DFT results

We ran r2SCAN on a neutral P vacancy (V<sub>P</sub>) (site 2 of 2) in Rb<sub>2</sub>P<sub>3</sub> (space group Fmmm, no. 69) (30-atom cell, P-rich growth conditions) and found that its formation energy is 1.81 eV.
We ran LDA on a neutral S vacancy (V<sub>S</sub>) (site 3 of 7) in ordered Cd<sub>0.875</sub>Hg<sub>0.125</sub>S<sub>0.875</sub>Se<sub>0.125</sub> (space group R3m, no. 160) (vs. pure elements, 48 atoms/cell) (remark: doubtful: it includes the strain energy of another functional's geometry) and found that its formation energy is 3.13 eV.
We ran PBEsol on a neutral Zn-on-Te antisite in Cd3ZnS3Te (space group P3m1) (32-atom cell, from the pure elements) and found that its formation energy is 2.07 eV.
When neutral interstitial H (H<sub>i</sub>) in Pd<sub>6</sub>YCa (space group P-6m2, no. 187) (vs. pure elements, 24 atoms/cell) is calculated with LDA (remark: doubtful: it includes the strain energy of another functional's geometry), the formation energy is -1.08 eV.